Formula	System	Functional	Remark	Result
short-circuited SrRuO3/PbTiO3/SrRuO3 (001) capacitor with a tetragonal P4mm film and RuO2-terminated electrodes	17 cation planes thick, ending in PbO, at -1% biaxial strain, cubic perovskite SrRuO3 strained to fit the film, abrupt single-domain model, planes counted from the interface that the polarization points away from	r2SCAN+rVV10	not checked against measurements	out-of-plane polar cation-anion offset in cation plane 7 0.38 Å; out-of-plane polar cation-anion offset in cation plane 8 0.31 Å; out-of-plane polar cation-anion offset in cation plane 9 0.38 Å; out-of-plane polar cation-anion offset in cation plane 10 0.31 Å; out-of-plane polar cation-anion offset in cation plane 11 0.38 Å; out-of-plane polar cation-anion offset in cation plane 12 0.31 Å
a shorted capacitor of wurtzite Al0.67Sc0.33N (0001) between Pt(111) electrodes	10 cation planes thick, ordered alloy with zigzag chains of the rarer cation, fcc Pt strained to fit the film, abrupt single-domain model, planes counted from the interface that the polarization points away from	r2SCAN+rVV10	not checked against measurements	out-of-plane polar cation-anion offset in cation plane 7 0.51 Å; out-of-plane polar cation-anion offset in cation plane 8 0.51 Å; out-of-plane polar cation-anion offset in cation plane 9 0.51 Å; out-of-plane polar cation-anion offset in cation plane 10 0.56 Å
tetragonal P4mm PbTiO3(001) ferroelectric capacitor with Pt(001) electrodes under short-circuit boundary conditions	17 cation planes thick, ending in TiO2, fcc Pt strained to fit the film, abrupt single-domain model, with Sn in place of all the outermost cations at its top interface, polarized away from the top interface, planes counted from the interface that the polarization points away from	r2SCAN+rVV10	not checked against measurements	out-of-plane polar cation-anion offset in cation plane 7 0.34 Å; out-of-plane polar cation-anion offset in cation plane 8 0.47 Å; out-of-plane polar cation-anion offset in cation plane 9 0.34 Å; out-of-plane polar cation-anion offset in cation plane 10 0.46 Å; out-of-plane polar cation-anion offset in cation plane 11 0.34 Å; out-of-plane polar cation-anion offset in cation plane 12 0.47 Å
wurtzite-type Ga0.67Sc0.33N(0001) capacitor with N-terminated TaN(111) electrodes at zero bias	8 cation planes thick, ordered alloy with zigzag chains of the rarer cation, rock-salt TaN strained to fit the film, abrupt single-domain model, planes counted from the interface that the polarization points away from	r2SCAN+rVV10	not checked against measurements; the electrode is strained by up to 6.5%; an electrode reconstructed	out-of-plane polar cation-anion offset in cation plane 7 0.56 Å; out-of-plane polar cation-anion offset in cation plane 8 0.57 Å
wurtzite-type Al0.67Sc0.33N(0001) capacitor with N-terminated HfN(111) electrodes at zero bias	8 cation planes thick, ordered alloy with zigzag chains of the rarer cation, rock-salt HfN strained to fit the film, abrupt single-domain model, planes counted from the interface that the polarization points away from	r2SCAN+rVV10	not checked against measurements; an electrode reconstructed	out-of-plane polar cation-anion offset in cation plane 7 0.46 Å; out-of-plane polar cation-anion offset in cation plane 8 0.47 Å
wurtzite-structured AlN(0001) thin film with zirconium-terminated ZrB2(0001) top and bottom electrodes shorted together	8 cation planes thick, AlB2-type ZrB2 strained to fit the film, abrupt single-domain model, planes counted from the interface that the polarization points away from	r2SCAN+rVV10	not checked against measurements	out-of-plane polar cation-anion offset in cation plane 7 0.62 Å; out-of-plane polar cation-anion offset in cation plane 8 0.64 Å
tetragonal P4mm KNbO3(001) ferroelectric capacitor with Rh(001) electrodes under short-circuit boundary conditions	17 cation planes thick, ending in KO, fcc Rh strained to fit the film, abrupt single-domain model, planes counted from the interface that the polarization points away from	r2SCAN+rVV10	not checked against measurements	out-of-plane polar cation-anion offset in cation plane 7 0.08 Å; out-of-plane polar cation-anion offset in cation plane 8 0.13 Å; out-of-plane polar cation-anion offset in cation plane 9 0.08 Å; out-of-plane polar cation-anion offset in cation plane 10 0.13 Å; out-of-plane polar cation-anion offset in cation plane 11 0.08 Å; out-of-plane polar cation-anion offset in cation plane 12 0.13 Å
tetragonal P4mm PbZr0.5Ti0.5O3(001) ferroelectric capacitor with Ag(001) electrodes under short-circuit boundary conditions	17 cation planes thick, ending in PbO, ordered alloy, fcc Ag strained to fit the film, single domain, planes counted from the interface that the polarization points away from	r2SCAN+rVV10	not checked against measurements; an interface reacted	out-of-plane polar cation-anion offset in cation plane 7 0.47 Å; out-of-plane polar cation-anion offset in cation plane 8 0.35 Å; out-of-plane polar cation-anion offset in cation plane 9 0.47 Å; out-of-plane polar cation-anion offset in cation plane 10 0.35 Å; out-of-plane polar cation-anion offset in cation plane 11 0.47 Å; out-of-plane polar cation-anion offset in cation plane 12 0.35 Å
wurtzite-phase AlN(0001) film with top and bottom NbN(110) electrodes shorted together	8 cation planes thick, rock-salt NbN strained to fit the film, abrupt single-domain model, planes counted from the interface that the polarization points away from	r2SCAN+rVV10	not checked against measurements	out-of-plane polar cation-anion offset in cation plane 7 0.58 Å; out-of-plane polar cation-anion offset in cation plane 8 0.60 Å
wurtzite-type GaN(0001) capacitor with Ti-terminated TiN(111) electrodes at zero bias	8 cation planes thick, rock-salt TiN strained to fit the film, abrupt single-domain model, planes counted from the interface that the polarization points away from	r2SCAN+rVV10	not checked against measurements; the electrode is strained by up to 6.6%	out-of-plane polar cation-anion offset in cation plane 7 0.67 Å; out-of-plane polar cation-anion offset in cation plane 8 -1.00 Å
wurtzite-type Al0.67Sc0.33N(0001) capacitor with Si-terminated CoSi2(111) electrodes at zero bias	8 cation planes thick, ordered alloy with zigzag chains of the rarer cation, fluorite-type CoSi2 strained to fit the film, abrupt single-domain model, polarized from bottom to top, with one N moved from the film's outermost layer into the electrode at the bottom interface, one per 83 Å², neutral cell, planes counted from the interface that the polarization points away from	r2SCAN+rVV10	not checked against measurements; an electrode reconstructed	out-of-plane polar cation-anion offset in cation plane 7 0.50 Å; out-of-plane polar cation-anion offset in cation plane 8 0.55 Å